First-principles data

formula & symmetry & case & functional & remark & result \\
\hline
V2FeGa & Ama2 & - & HSE06 hybrid DFT & doubtful: it includes the strain energy of another functional's geometry & formation energy from the elements 0.09 eV per atom \\
Y2ZnAl & Fm-3m & (110) surface plane, 7.5 Å thick film & r2SCAN+D3(BJ)-ATM+SOC & doubtful & DOS within ~0.2 eV of E_F 0.676 states/eV per atom \\